- Mg3La2LuN3O3 (space group C2/m): HISS theoretical lowest direct bandgap 2.704 eV
- trigonal Ti3Mo3CN5 (space group P3m1): PET-OMat-S (machine-learned potential) lowest q = 0 optical phonon frequency ν_opt (minus sign if imaginary) 40.82 cm-1